DFT results

M08-HX run on aluminum sulfide (Al₂S₃) in No. 12 finished: computed smallest direct gap = 5.576 eV; vs measured: Al2S3 (P61): band gap 4.1 eV
HSE06 run on MgCdZnO₃ in No. 156, -0.5% biaxial strain in the (0001) plane finished: computed smallest direct gap = 1.853 eV